* Cl_O defect in a-In-Ga-Zn-O with a cation ratio of In:Ga:Zn = 2:3:1, O site originally coordinated by two Ga (1.84, 1.85 Å) and one In (2.16 Å), Fermi level at the CBM, referenced to ½Cl2 and ½O2: HSE06 (relaxed in HSE06) (remark: a learned potential made the glass; not checked against measurements; one site in one model; the ion has left its site, so it's more like an interstitial near a neutral vacancy) formation energy (charge -1) 2.94 eV
* F on O's site in amorphous Ga2O3, at an O site originally bonded to Ga at 1.85 Å, Ga at 1.85 Å, Ga at 1.96 Å, Fermi level at the conduction band minimum, against ½F2 and ½O2: HISS (remark: a learned potential made the glass; not checked against measurements; one site in one model) formation energy (charge +1) 0.10 eV
* adsorbed H atom on C-precovered Mo(321), C precoverage 7.2 × 10¹⁴ cm⁻², surface cell area 1.11 nm²: RPBE//rev-vdW-DF2 (remark: the same calculation in rev-vdW-DF2 missed its lab check on clean surfaces; the surface itself rearranges) formation energy (against H2(g)) -0.50 eV, change in adsorption energy from the clean surface (positive if weaker) 0.19 eV
* CH3NHCH on Al/Co-terminated CoAl(110): rev-vdW-DF2 (remark: this method missed its lab check; some starts fell apart, so it may be short-lived) formation energy (against CH4(g), NH3(g) and H2(g)) 1.55 eV
* Ta(NH)Cl3 adsorbate on an ε-TaN(10-11) slab with N termination: RPBE//rev-vdW-DF2 (remark: the same calculation in rev-vdW-DF2 missed its lab check; some starts fell apart, so it may be short-lived) formation energy (against Ta(s), HCl(g), NH3(g) and H2(g)) -5.70 eV
* Co(CO)2(NO) on Co/Si-terminated CoSi(100): rev-vdW-DF2 (remark: this method missed its lab check; some starts fell apart, so it may be short-lived) formation energy (against Co(s), CH4(g), H2O(g), NH3(g) and H2(g)) 3.97 eV
* Rh(CF3C(O)CC(CF3)O)(CO)2 adsorbed on Rh(211): optB88-vdW//rev-vdW-DF2 (remark: the same calculation in rev-vdW-DF2 missed its lab check) formation energy (against Rh(s), CH4(g), H2O(g), HF(g) and H2(g)) 10.09 eV
* cyclo[C(CHCH2)CHCHCHCH](ads) on Ru(0001): rev-vdW-DF2 (remark: this method missed its lab check) formation energy (against CH4(g) and H2(g)) 4.73 eV
* interstitial oxygen in low-density amorphous InGaZnO4 (4.75 g/cm³), at a site where it rests at charge 0 as a peroxide ion, with O bonded to Ga at 1.84 Å, and O bonded to Zn at 1.90 Å, In at 2.18 Å, Fermi level at the conduction band minimum, against ½O2: HSE06 (remark: a learned potential made the glass; not checked against measurements, and a related check on crystals missed; a single hole may be bound too weakly; one site in one model) formation energy (charge -1) 0.19 eV
* NH2 on a NiSi(010) surface terminated by both Ni and Si atoms (indexed with b < a < c): optB88-vdW//rev-vdW-DF2 (remark: the same calculation in rev-vdW-DF2 missed its lab check) formation energy (against NH3(g) and H2(g)) -0.99 eV
* N_O defect in a-In-Ga-Zn-O with a cation ratio of In:Ga:Zn = 1:1:2, O site with bond lengths of 1.97, 2.07 Å (O–Zn) and 2.13, 2.29 Å (O–In) before defect formation, ε_F at the CBM, μ = ½E(N2) and ½E(O2): DD-PBE0 (remark: a learned potential made the glass; not checked against measurements, and a related check on crystals missed; one site in one model) formation energy (charge +1) 6.43 eV, formation energy (charge -1) 3.47 eV
* F on O's site in amorphous In-Ga-Zn oxide (In:Ga:Zn = 2:2:1), at an O site originally bonded to Ga at 1.83 Å, Ga at 1.87 Å, In at 2.19 Å, Fermi level at the conduction band minimum, against ½F2 and ½O2: r2SCAN (remark: a learned potential made the glass; not checked against measurements; one site in one model; in a larger cell the conduction band may take its electrons) formation energy (charge -1) 0.62 eV